First-principles data

DD-RSH-CAM run on α-GeTe (space group R3m, No. 160), interstitial Ar atom (Ar(i)) (remark: the guest may have taken a host atom's site) finished: r_min(Ar–Ge), charge state q = 0 = 3.06 Å, r_min(Ar–Te), charge state q = -2 = 3.21 Å